DFT results

When an O atom (bonded to 2 In and 1 Zn; to 2 In and 2 Zn without the defect; 3.00 Å from the defect) at interstitial H (charge -1; as H on metal; nearest metals In at 1.7 Å, Ga at 2.9 Å, In at 2.9 Å, Ga at 3.4 Å and Ga at 3.5 Å) in amorphous InGaZnO4 of low density (5.53 g/cm³) is calculated with HSE06 on r2SCAN geometries (remark: such values missed their lab check; a learned potential made the glass; usually not the lowest form at this charge; includes a lasting rearrangement of the glass), the quadrupole coupling C_Q of ¹⁷O is 5.25 MHz.